BaCuO11Ru5 (space group P63mc, No. 186) by r2SCAN meta-GGA => Cu–O nearest-neighbor distance 1.90 Å, Ru–O nearest-neighbor distance 2.00 Å, Ba–O nearest-neighbor distance 2.86 Å
Ba2BiSb (space group Amm2, No. 38) by r2SCAN+rVV10 => shortest Sb–Sb distance 2.91 Å, shortest Bi–Bi distance 3.09 Å, Ba–Sb nearest-neighbor distance 3.48 Å, Ba–Bi nearest-neighbor distance 3.55 Å
K4Er(P3O9)2Cl·3H2O (space group P63/m, No. 176) by r2SCAN meta-GGA => H–O nearest-neighbor distance 0.98 Å, P–O nearest-neighbor distance 1.48 Å, Er–O nearest-neighbor distance 2.35 Å, K–O nearest-neighbor distance 2.76 Å, K–Cl nearest-neighbor distance 3.01 Å
SnSrZn (space group P63/mmc, No. 194) by r2SCAN meta-GGA => Zn–Sn nearest-neighbor distance 2.64 Å, Sr–Sn nearest-neighbor distance 3.52 Å, Sr–Zn nearest-neighbor distance 3.53 Å
RaY2Si2O7F2 (space group P-1) by r2SCAN meta-GGA => Si–O nearest-neighbor distance 1.60 Å, Y–F nearest-neighbor distance 2.19 Å, Y–O nearest-neighbor distance 2.22 Å, Ra–F nearest-neighbor distance 2.67 Å
Ce3Cl4O4Pu (space group P4mm, No. 99) by r2SCAN+U => Ce–O nearest-neighbor distance 2.36 Å, Pu–O nearest-neighbor distance 2.36 Å, Pu–Cl nearest-neighbor distance 3.11 Å, Ce–Cl nearest-neighbor distance 3.15 Å
Na3Sc2PaS6 (space group C2/m) by r2SCAN meta-GGA => Sc–S nearest-neighbor distance 2.64 Å, Pa–S nearest-neighbor distance 2.73 Å, Na–S nearest-neighbor distance 2.82 Å
CrFe4Mn2 (space group P1, No. 1) by r2SCAN meta-GGA => shortest Fe–Fe distance 2.40 Å, Cr–Mn nearest-neighbor distance 2.47 Å, Cr–Fe nearest-neighbor distance 2.50 Å
HfTaMoIr (space group F-43m) by r2SCAN meta-GGA => Hf–Mo nearest-neighbor distance 2.79 Å, Ta–Ir nearest-neighbor distance 2.79 Å, Ta–Mo nearest-neighbor distance 2.79 Å
CuF6LiRu (space group Pc, No. 7) by r2SCAN meta-GGA => Ru–F nearest-neighbor distance 1.94 Å, Li–F nearest-neighbor distance 1.95 Å, Cu–F nearest-neighbor distance 1.96 Å
B3H12KN2 (space group Cmcm, No. 63) by r2SCAN meta-GGA => N–H nearest-neighbor distance 1.02 Å, B–H nearest-neighbor distance 1.21 Å, K–H nearest-neighbor distance 2.61 Å
ZrRhSb (space group F-43m) by r2SCAN meta-GGA => Rh–Sb nearest-neighbor distance 2.73 Å, Zr–Rh nearest-neighbor distance 2.73 Å